First-principles data

- ScVB4 in Immm: PBEsol phonon-limited electrical resistivity at 300 K in the lowest-resistivity direction 9.18 μΩ·cm, ratio of the largest to the smallest principal resistivity 1.17, ρ_ph(77 K) from Ziman's resistivity formula 0.40 μΩ·cm, temperature coefficient of the phonon-limited resistivity at 300 K 0.50 % per K, Drude scattering time τ at 300 K 54.0 fs, plasma frequency (PBEsol) 2.99 eV
- AlTa2C MAX phase in P6_3/mmc, No. 194: PBEsol phonon-limited electrical resistivity at 300 K in the lowest-resistivity direction 9.56 μΩ·cm, ratio of the largest to the smallest principal resistivity 5.08, ρ(300 K) for 8 nm × 8 nm wire 18.1 μΩ·cm